Simulation summary

Crystal; Space group; Case; Method; Result
IrBa₂O₄; No. 139; [100], [001] shear strain component = +3.6%; DFT-r2SCAN; lowest Γ-point phonon frequency excluding acoustic modes (imaginary reported as negative) 95.40 1/cm
CuAg₂KO₂; No. 139; -; DFT-PBEsol; lowest Γ-point phonon frequency excluding acoustic modes (imaginary reported as negative) 33.93 1/cm
B5N4P; I-4; +0.8% uniaxial strain along [001]; DFT-PBEsol; "lowest Γ-point phonon frequency excluding acoustic modes (imaginary reported as negative) 495.3 1/cm; directionally averaged lattice thermal conductivity κ_L at room temperature 203.3 W/m-K; κ_L perpendicular to c at room temperature 200.2 W/m-K; lattice thermal conductivity parallel to c (300 K) 209.6 W/m-K; orientation-averaged phonon thermal conductivity at room temperature for isotopically pure material 234.4 W/m-K"
Al₃GaN₃As; No. 156; -1.6% equibiaxial strain in (0001); PET-OMAD-S (machine-learned potential); lowest Γ-point phonon frequency excluding acoustic modes (imaginary reported as negative) 81.85 1/cm